Simulation summary

According to DFT-r2SCAN, an O atom (neighbours Zn at 1.96 Å (which has 4 O), In at 2.13 Å (5 O), In at 2.16 Å (4 O), In at 2.24 Å (5 O); 2.76 Å from the defect) at an O vacancy holding one H (charge +1; as H on metal; the missing O was bonded to 3 In; nearest metals In at 2.1 Å, In at 2.2 Å, In at 2.2 Å, In at 3.0 Å and In at 3.5 Å) in amorphous In-Ga-Zn oxide (In:Ga:Zn = 4:1:1) (remark: not checked against measurements; a learned potential made the glass; without the cell's charged background, about 0.2 eV higher per unit of positive charge; with the core hole its sign may differ) has an initial-state O 1s binding-energy shift (relative to its element's mean in the defect-free film) of 1.06 eV and an initial-state O 1s binding-energy shift (relative to the same atom without the defect) of 0.44 eV.
At the DFT-r2SCAN level, an O atom (bonded to 1 In and 2 Zn; 3.93 Å from the defect) at interstitial H (charge -1; as a hydroxyl; nearest metals Zn at 2.4 Å, Zn at 2.5 Å, In at 2.9 Å, Zn at 3.0 Å and In at 3.1 Å) in amorphous In-Zn-O with In:Zn = 1:2 (remark: not checked against measurements; a learned potential made the glass; it may ionize in a larger cell; metals trap two of the electrons, and in HSE06 such forms are almost never as stable as charge +1; includes a lasting rearrangement of the glass; without the cell's charged background, about 0.2 eV higher per unit of positive charge; with the core hole its sign may differ) shows an initial-state O 1s binding-energy shift (relative to its element's mean in the defect-free film) of -0.32 eV and an initial-state O 1s binding-energy shift (relative to the same atom without the defect) of -0.01 eV.
At the DFT-r2SCAN level, an O atom (bonded to 2 Ga and 1 Zn; 2.04 Å from the defect) at an O vacancy (charge +2; the missing O was bonded to 2 Ga and 2 Zn; nearest metals Ga at 1.9 Å, Zn at 2.2 Å, Zn at 2.3 Å, Ga at 3.3 Å and Zn at 3.6 Å) in amorphous Ga-Zn-O with Ga:Zn = 1:1 (remark: not checked against measurements; a learned potential made the glass; includes a lasting rearrangement of the glass; without the cell's charged background, about 0.2 eV higher per unit of positive charge; with the core hole its sign may differ) shows an initial-state O 1s binding-energy shift (relative to its element's mean in the defect-free film) of 0.49 eV and an initial-state O 1s binding-energy shift (relative to the same atom without the defect) of 0.68 eV.
According to DFT-r2SCAN, an O atom (bonded to 3 In and 1 Zn; 3.71 Å from the defect) at interstitial H (charge -1; as a hydroxyl; nearest metals In at 2.6 Å, Ga at 2.6 Å, In at 2.6 Å, In at 2.6 Å and Ga at 2.9 Å) in amorphous In-Ga-Zn oxide (In:Ga:Zn = 3:2:1) (remark: not checked against measurements; a learned potential made the glass; it may ionize in a larger cell; metals trap two of the electrons, and in HSE06 such forms are almost never as stable as charge +1; without the cell's charged background, about 0.2 eV higher per unit of positive charge; with the core hole its sign may differ) has an initial-state O 1s binding-energy shift (relative to its element's mean in the defect-free film) of 0.23 eV and an initial-state O 1s binding-energy shift (relative to the same atom without the defect) of -0.03 eV.
At the DFT-r2SCAN level, an O atom (neighbours Ga at 1.84 Å (which has 4 O), Ga at 2.06 Å (5 O), In at 2.08 Å (4 O)) in amorphous mixed oxide of indium, gallium and zinc in the atomic proportions 2:3:1 (defect-free quenched configuration #7) (remark: not checked against measurements; a learned potential made the glass) shows an initial-state O 1s binding-energy shift (relative to its element's mean in the defect-free film) of -0.14 eV.
According to DFT-r2SCAN, an O atom (bonded to 2 In and 1 Zn; 2.80 Å from the defect) at an O vacancy (charge +2; the missing O was bonded to 2 In, 1 Ga and 1 Zn; nearest metals Ga at 1.6 Å, Zn at 2.1 Å, In at 2.6 Å, In at 2.8 Å and Zn at 3.4 Å) in amorphous mixed oxide of indium, gallium and zinc in the atomic proportions 2:1:2 (remark: not checked against measurements; a learned potential made the glass; without the cell's charged background, about 0.2 eV higher per unit of positive charge; with the core hole its sign may differ) has an initial-state O 1s binding-energy shift (relative to its element's mean in the defect-free film) of -0.34 eV and an initial-state O 1s binding-energy shift (relative to the same atom without the defect) of 0.34 eV.
According to DFT-r2SCAN, an O atom (bonded to 3 In and 1 Zn; 3.56 Å from the defect) at an O vacancy (charge 0; the missing O was bonded to 3 In and 1 Zn; nearest metals In at 1.9 Å, Zn at 2.3 Å, In at 2.4 Å, In at 2.5 Å and Zn at 2.8 Å) in amorphous In-Ga-Zn oxide (In:Ga:Zn = 2:1:3) (remark: not checked against measurements; a learned potential made the glass; it may ionize in a larger cell; with the core hole its sign may differ) has an initial-state O 1s binding-energy shift (relative to its element's mean in the defect-free film) of 0.11 eV and an initial-state O 1s binding-energy shift (relative to the same atom without the defect) of -0.18 eV.
According to DFT-r2SCAN, an O atom (bonded to 2 Ga and 2 Zn; to 1 Ga and 2 Zn without the defect; 2.81 Å from the defect) at an O vacancy holding two H (charge +2; as one H on metal and a hydroxyl; the missing O was bonded to 2 In and 2 Zn; nearest metals In at 2.1 Å, In at 2.1 Å, Zn at 2.2 Å, Zn at 2.5 Å and Ga at 3.4 Å) in amorphous phase of InGaZnO4 (3 K/ps quench) (remark: not checked against measurements; a learned potential made the glass; without the cell's charged background, about 0.2 eV higher per unit of positive charge; with the core hole its sign may differ) has an initial-state O 1s binding-energy shift (relative to its element's mean in the defect-free film) of 0.26 eV and an initial-state O 1s binding-energy shift (relative to the same atom without the defect) of 0.48 eV.
According to DFT-r2SCAN, an O atom (bonded to 3 Ga; 3.68 Å from the defect) at an O vacancy (charge +2; the missing O was bonded to 1 In and 2 Ga; nearest metals Ga at 2.2 Å, Ga at 2.4 Å, Ga at 2.8 Å, Ga at 2.8 Å and In at 2.9 Å) in amorphous In-Ga oxide (In:Ga = 1:5) (remark: not checked against measurements; a learned potential made the glass; without the cell's charged background, about 0.2 eV higher per unit of positive charge; with the core hole its sign may differ) has an initial-state O 1s binding-energy shift (relative to its element's mean in the defect-free film) of -0.14 eV and an initial-state O 1s binding-energy shift (relative to the same atom without the defect) of 0.14 eV.
According to DFT-r2SCAN, an O atom (bonded to 3 In; 1.81 Å from the defect) at interstitial H (charge +1; as a hydroxyl; nearest metals Zn at 2.4 Å, In at 2.6 Å, In at 2.8 Å, In at 2.9 Å and In at 3.0 Å) in amorphous In-Zn oxide (In:Zn = 2:1) (remark: not checked against measurements; a learned potential made the glass; the structure isn't a minimum in HSE06; without the cell's charged background, about 0.2 eV higher per unit of positive charge; with the core hole its sign may differ) has an initial-state O 1s binding-energy shift (relative to its element's mean in the defect-free film) of 0.66 eV and an initial-state O 1s binding-energy shift (relative to the same atom without the defect) of 0.48 eV.
At the DFT-r2SCAN level, an O atom (bonded to 1 In and 2 Ga; 2.78 Å from the defect) at interstitial H (charge -1; as H on metal; nearest metals Ga at 1.6 Å, In at 2.0 Å, Ga at 2.7 Å, In at 2.7 Å and Ga at 3.3 Å) in amorphous In-Ga-O with In:Ga = 1:1 (remark: not checked against measurements; a learned potential made the glass; usually not the lowest form at this charge; without the cell's charged background, about 0.2 eV higher per unit of positive charge; with the core hole its sign may differ) shows an initial-state O 1s binding-energy shift (relative to its element's mean in the defect-free film) of -0.35 eV and an initial-state O 1s binding-energy shift (relative to the same atom without the defect) of -0.15 eV.
At the DFT-r2SCAN level, an O atom (neighbours Ga at 1.85 Å (which has 4 O), Ga at 1.90 Å (4 O), Zn at 1.94 Å (4 O); 2.88 Å from the defect) at an O vacancy (charge +2; the missing O was bonded to 1 Ga and 3 Zn; nearest metals Zn at 2.1 Å, Ga at 2.3 Å, Zn at 2.5 Å, Zn at 2.7 Å and Zn at 2.9 Å) in amorphous Ga-Zn oxide (Ga:Zn = 1:2) (remark: not checked against measurements; a learned potential made the glass; includes a lasting rearrangement of the glass; without the cell's charged background, about 0.2 eV higher per unit of positive charge; with the core hole its sign may differ) shows an initial-state O 1s binding-energy shift (relative to its element's mean in the defect-free film) of 0.82 eV and an initial-state O 1s binding-energy shift (relative to the same atom without the defect) of 0.68 eV.
At the DFT-r2SCAN level, an O atom (bonded to 4 Zn; 3.70 Å from the defect) at an O vacancy (charge 0; the missing O was bonded to 1 In and 3 Zn; nearest metals Zn at 1.5 Å, Zn at 2.0 Å, Zn at 2.4 Å, In at 2.5 Å and Zn at 3.1 Å) in amorphous In-Zn-O with In:Zn = 1:5 (remark: not checked against measurements; a learned potential made the glass; with the core hole its sign may differ) shows an initial-state O 1s binding-energy shift (relative to its element's mean in the defect-free film) of -0.31 eV and an initial-state O 1s binding-energy shift (relative to the same atom without the defect) of -0.09 eV.
According to DFT-r2SCAN, an O atom (bonded to 4 In; 3.12 Å from the defect) at interstitial H (charge -1; as a hydroxyl; nearest metals Zn at 2.4 Å, In at 2.6 Å, In at 2.9 Å, In at 3.0 Å and In at 3.0 Å) in amorphous In-Zn-O with In:Zn = 5:1 (remark: not checked against measurements; a learned potential made the glass; the structure isn't a minimum in HSE06; it may ionize in a larger cell; metals trap two of the electrons, and in HSE06 such forms are almost never as stable as charge +1; includes a lasting rearrangement of the glass; without the cell's charged background, about 0.2 eV higher per unit of positive charge; with the core hole its sign may differ) has an initial-state O 1s binding-energy shift (relative to its element's mean in the defect-free film) of -0.20 eV and an initial-state O 1s binding-energy shift (relative to the same atom without the defect) of -0.20 eV.
According to DFT-r2SCAN, an O atom (neighbours Ga at 1.91 Å (which has 4 O), Ga at 2.06 Å (5 O), In at 2.24 Å (6 O), In at 2.30 Å (5 O); 2.44 Å from the defect) at an O vacancy (charge 0; the missing O was bonded to 2 In and 1 Ga; nearest metals In at 1.9 Å, In at 2.1 Å, Ga at 2.1 Å, In at 3.4 Å and In at 3.5 Å) in amorphous In-Ga oxide (In:Ga = 3:1) (remark: not checked against measurements; a learned potential made the glass; it may ionize in a larger cell; with the core hole its sign may differ) has an initial-state O 1s binding-energy shift (relative to its element's mean in the defect-free film) of 0.36 eV and an initial-state O 1s binding-energy shift (relative to the same atom without the defect) of 0.53 eV.
According to DFT-r2SCAN, an O atom (bonded to 3 In and 1 Ga; 3.59 Å from the defect) at an O vacancy holding two H (charge +2; as one H on metal and a hydroxyl; the missing O was bonded to 4 In; nearest metals In at 2.1 Å, In at 2.5 Å, In at 2.6 Å, In at 3.1 Å and In at 3.7 Å) in amorphous mixed oxide of indium, gallium and zinc in the atomic proportions 3:1:1 (remark: not checked against measurements; a learned potential made the glass; without the cell's charged background, about 0.2 eV higher per unit of positive charge; with the core hole its sign may differ) has an initial-state O 1s binding-energy shift (relative to its element's mean in the defect-free film) of 0.21 eV and an initial-state O 1s binding-energy shift (relative to the same atom without the defect) of -0.03 eV.